Calculated properties

1. dihafnium sulfide (P63/mmc, #194), F_S center, 1 in 8: DFT (r2SCAN) D(E) averaged from about 0.4 eV below to about 0.4 eV above EF 0.526 states/eV per atom
2. Ba2As (Fm-3m, #225), v_As^{×} center, 24-atom cell: DFT (PBEsol) D(E) averaged from about 0.4 eV below to about 0.4 eV above EF 0.930 states/eV per atom